Simulation summary

Formula & Symmetry & System & Functional & V/N [A^3/atom] \\
\hline
O & P41212 & - & BEEF-vdW & 18.8 \\
Sr$_2$CdAsSb & Cmc2$_1$, No. 36 & - & PBEsol & 30.4 \\
NiTeO & P4/nmm, No. 129 & - & OFR2 & 17.5 \\
Ba$_3$Bi$_2$O$_7$ & I4/mmm, No. 139 & +1% isotropic strain within the (001) plane & r2SCAN & 18.0 \\
CoMn & P3m1, No. 156 & -1.2% isotropic strain within the (10$\bar{1}$0) plane & MEAM (force field) & 11.5 \\
Zr$_4$Rh$_4$SbAs$_3$ & P$\bar{4}$3m, No. 215 & uniaxially strained by -2.25% along [001] & PET-OMAD-S (machine-learned potential) & 18.7 \\
PbSrBiSbO$_6$ & F$\bar{4}$3m, No. 216 & - & PBEsol & 15.2 \\
Ru$_7$Al & Fm$\bar{3}$m, No. 225 & - & r2SCAN & 13.6 \\